ScHfC2 (space group P4/nmm); r2SCAN meta-GGA; compression modulus: 199 GPa